First-principles data

With DFT-PBE, we obtain for orthorhombic Nb$_2$Ni$_2$Pd$_7$V in #59 a volume per atom of 14.7 Å³/atom.

Calculations on Na2ClI in R-3m (on the lattice of Ag2ClI) with DFT-PBE yield an average nearest-neighbour interatomic distance of 2.890 Å and a ⟨d$_{NN}$⟩ (Na site, 6-fold coordination) of 2.953 Å.

With DFT-PBEsol, we obtain for tetragonal GePt$_2$Si in #99 a theoretical band gap of 0.00 eV.

Calculations on cubic Co$_3$Ga$_3$In$_4$ in #229 with DFT-PBE yield an a-axis lattice constant of 8.998 Å.